Calculations on interstitial O near the interface of orthorhombic HfO2(100) on amorphous SiO2 (0.1 Å into the orthorhombic HfO2 from interface 1, bonded to 1 Hf + 1 O at charge +1, bonded to 1 Hf + 1 Si at charge -2) with HSE06 (remark: one site in one model; this method missed its lab check) yield a CTL (+1/0) relative to the o-HfO2 VBM of 1.75 eV, an adiabatic (+1/0) trap level below the orthorhombic HfO2 conduction band of 4.28 eV, an E(+1/0) − E_V, with E_V of amorphous SiO2 of 2.31 eV, an energy from the +1/0 transition level up to the amorphous SiO2 CBM of 5.16 eV, a CTL (0/-2) relative to the o-HfO2 VBM of 2.17 eV and an adiabatic (0/-2) trap level below the orthorhombic HfO2 conduction band of 3.86 eV.